The (100) surface of Cs2IrClBr5 (space group I4mm) (3.7 Å film) was studied in LDA, where its magnetic moment equals 0.1 Bohr magnetons per atom. A manganese-for-zinc substitution (Mn_{Zn}) (site 4 of 5) in CdZn₅O₆ (space group Pm, no. 6) (on 1 of 10 sublattice sites) was studied in M08-HX, where its total spin magnetic moment of the cell equals 5 μ_B and its maximum site-projected spin moment equals 4.450 μ_B. a (100)-oriented TiNi₃ surface (space group I4/mmm, no. 139) (5.3 Å thick film) was studied in r²SCAN, where its theoretical band gap equals 0.0 eV. Within EAM (force field), a (110)-oriented CoPtCu surface (space group P4mm, no. 99) (7.6 Å thick film) is found to have a γ_surf of 2.3 J m⁻². B substituting for C (site 3 of 7) in SiC (space group Cm) (14.3% B) was studied in r2SCAN+D4, where its density of states N(E) averaged over approximately E_F ± 0.4 eV equals 0.125 states/eV per atom. a (112̄0)-oriented SrAl surface (space group R3̄m, no. 166) (8.9 Å thick film) was studied in HSE03 (remark: doubtful: it includes the strain energy of another functional's geometry), where its γ_surf equals 0.7 J m⁻². Within r2SCAN+D3(BJ)-ATM, a (112̄0)-oriented indium oxide surface (space group R3̄, no. 148) (8.3 Å thick film) is found to have a γ_surf of 1.5 J m⁻². a (112̄0)-oriented La₂Pt₃NiIn₂ surface (space group P3m1, no. 156) (11.4 Å thick film) was studied in r²SCAN, where its average nearest-neighbor distance equals 2.725 Å, its film thickness measured between the outermost atomic centers equals 9.208 Å and its shortest interatomic contact equals 2.525 Å. Within HSE, TiIrAu (space group C2/m, no. 12) is found to have a density of states N(E) averaged over approximately E_F ± 0.4 eV of 0.400 states/eV per atom. Within OFR2, tantalum at a substitutional site (Ta_{Ti}) (site 1 of 2) in titanium (space group C2/m, no. 12) (on 1 of 36 sublattice sites) is found to have a density of states N(E) averaged over approximately E_F ± 0.4 eV of 1.365 states/eV per atom. Within r²SCAN, a (010)-oriented Cu₂SiS₂Se surface (space group Imm2, no. 44) (22.0 Å thick film) is found to have an ionization potential of 4.7 eV. Within HSE12, a (101)-oriented Sr₂SbBr surface (space group I4₁/amd, no. 141) (17.5 Å thick film) is found to have an ionization potential of 3.4 eV. A neutral Cu-on-Zr antisite in Zr3Co2Cu3 (space group P31m) (24-atom cell, from the pure elements) was studied in GGA-PBEsol, where its formation enthalpy equals 1.6 eV. A slab cut parallel to the (110) plane of Sr₄Mg₃Ag (film thickness ~11 Å, plane indexed on the ordered lattice, Eu replacing the outermost Sr atoms) was studied in GGA-PBEsol (remark: doubtful), where its density of states N(E) averaged over approximately E_F ± 0.2 eV equals 0.989 states/eV per atom. Within GGA-PBEsol, Pt2NiAg (space group R-3m) (remark: without LO-TO splitting) is found to have a top zone-centre optical mode of 253 cm-1. A neutral vacancy on the oxygen sublattice (V_{O}) in Rb₇Au₅O₂ (space group Immm, no. 71) (28 atoms per supercell) was studied in GGA-PBEsol (remark: doubtful: a label or description may not fit the structure that was computed), where its average outward relaxation of the first-neighbor shell around the defect equals -0.150 Å and its maximum host-atom displacement equals 0.281 Å. Within GGA-PBEsol, Mg₂TiAu₃ (space group P4/mmm, no. 123) is found to have a magnetic moment of 0.1 Bohr magnetons per atom. Within r2SCAN+D3(BJ), a free-standing 2D crystal of HfZrS₂Se₂ (space group C2/m, no. 12) (1-layer) is found to have a directional harmonic mean hole mass ⟨1/m_h*⟩⁻¹ of 0.232 m_e. Hg substituting for Ag (site 2 of 2) in PtAgO2 (space group P2/m) (1 in 6) was studied in mTASK, where its theoretical width of the largest electronic gap close to E_F equals 0.507 eV and its theoretical highest occupied to lowest unoccupied eigenvalue gap equals 0.000 eV. Within optB88-vdW, PtTa2Te3Se3 (space group Cm) is found to have a theoretical band gap of 0.0 eV. Within r²SCAN, a neutral vacancy on the oxygen sublattice (V_{O}) in La₃GaO (space group C2/m, no. 12) (30 atoms per supercell) is found to have an average outward relaxation of the first-neighbor shell around the defect of 0.086 Å and a maximum host-atom displacement of 0.137 Å. HfNb₂Ge (space group Cmcm, no. 63) was studied in r²SCAN, where its a-axis lattice constant equals 3.642 Å, its unit-cell edge length b equals 19.79 Å, its unit cell dimension c equals 4.049 Å, its mass density equals 9.943 g/cm^3, its average nearest-neighbor distance equals 2.745 Å and its shortest interatomic contact equals 2.726 Å. YLu₃Sc₄In₂N₁₀ (space group C2, no. 5) was studied in HSE, where its V/N equals 13 Å³/atom. A neutral Ge-on-Sn antisite (next to 3 Ge and 1 Sn) in Sn2Ge5 (space group P-1) (28-atom cell) was studied in GGA-PBEsol, where its density of states N(E) averaged over approximately E_F ± 0.4 eV equals 0.090 states/eV per atom.